First-principles data

## Al₃LaPd₂ [P6/mmm]
r2SCAN meta-GGA results
spectral reflectance R(λ) at 450 nm: 44 %
spectral reflectance R(λ) at 550 nm: 52 %
spectral reflectance R(λ) at 633 nm: 51 %
spectral reflectance R(λ) at 650 nm: 51 %

## Ba₆BiP₃ [P2₁/m]
r²SCAN + spin-orbit coupling results
valence-band spin splitting: 0.00 meV
valence-band spin-splitting strength α_v: 0.00 eV Å
conduction-band spin splitting Δ_c: 0.00 meV
spin-splitting coefficient α for conduction electrons: 0.00 eV Å

## Br₆KMnPb [P3̄1c]
r²SCAN+U+rVV10 results
site-projected magnetic moment of Pb: -0.16 μB
site-projected magnetic moment of Mn: 4.55 μB
site-projected magnetic moment of Br: -0.08 μB

## BaCa₂InRh [P4/mmm]
r2SCAN meta-GGA results
worst-axis ρ_0λ: 37.3 ×10⁻¹⁶ Ω m²
transport spin polarization P_t: -15 %